Simulation summary

Calculations on the (21-31) twin boundary in hcp Ru with Ti solute (solute swapped for a Ru atom 0.2 Å from the plane of the boundary, one per 0.93 nm² of boundary area) with DFT (r2SCAN) (remark: this method missed its lab check) yield an impurity segregation energy with respect to the substitutional position in bulk Ru (negative = attractive) of -0.42 eV.